At the DFT-PBEsol level, Ga$_{4}$Zr$_{3}$Hf (Cm, #8) shows a K$_{0}$ of 127 GPa.